Simulation summary

According to r2SCAN meta-GGA, BaCaTi₂O₆ in Pmc2₁, orthorhombic has a volume of 12.2 Å³ per atom. At the r2SCAN meta-GGA level, Ba6Ag5 in Immm shows a total magnetic moment per atom of 0.00 μB/atom. At the r2SCAN+rVV10 level, YSbO₃ in R3̄, rhombohedral shows a volume of 17.9 Å³ per atom. At the RPBE level, the (0001) LiMg₃IrPtGa₂ surface in P3m1, trigonal shows a hydrogen adsorption energy calculated with the RPBE functional of -0.48 eV, a RPBE adsorption energy of CH₃ of 0.90 eV and an E_ads(H) − E_ads(CH₃) (RPBE) of -1.38 eV. At the r2SCAN+rVV10 level, Pb2LuTaO6 in P21/c shows a ΔE_f of -2.65 eV/atom. At the DFT-LDA level, LaNiIrGaGe in P4/nmm, tetragonal shows a volume of 17.3 Å³ per atom. According to r2SCAN meta-GGA, the (101̄1) SrIr₂O₆ surface in P3̄1m, trigonal has an E_surf of 0.87 J/m^2. At the r2SCAN meta-GGA level, the (130) Ca₂BiVO₆ surface in Cmc2₁, orthorhombic shows an ionization energy of 5.12 eV. Experimentally, Al2O3 (corundum (α), R-3c) has a formation enthalpy of -399.09 kcal/mol (298 K). At the r2SCAN meta-GGA level, θ-Al₂O₃ shows a ΔE_f of -3.29 eV/atom. According to r2SCAN+rVV10, the (010) Li₂Si₄O₉ surface in Ccc2, orthorhombic has an ionization energy (IE) calculated with a semilocal XC functional of 7.00 eV and a semilocal EA of 0.95 eV. At the r2SCAN+rVV10 level, MgCdGeTe₄ in I4̄, tetragonal shows a total magnetic moment per atom of 0.00 μB/atom. According to HSE06 hybrid DFT, AgCuGa₂O₄ in P6̄m2, hexagonal has a computed bandgap of 1.63 eV. According to r2SCAN meta-GGA, Ti₃Au₂B₄ in P3̄m1, trigonal has a crystal density of 9.30 g/cm3, an energy of cohesion of 5.88 eV/atom and a N(E_F) of 0.337 per eV per atom. According to r2SCAN meta-GGA, the (0001) RhTi₃V₄S₁₄ surface in P3, trigonal (remark: on the Rh side of (0001), with the saddle 0.06 eV below the gas) has a DFT-r2SCAN reaction barrier for H₂ dissociation starting from the free molecule and clean surface of 0 eV. According to HSE06 hybrid DFT, Ag2Al2TeS3 in C2 has a computed bandgap of 2.61 eV. At the RPA, on RPBE's structures level, the (0001) Ti₂CdN surface in P3̄m1, trigonal (sites: 2) shows a RPA adsorption energy of CO of -0.03 eV.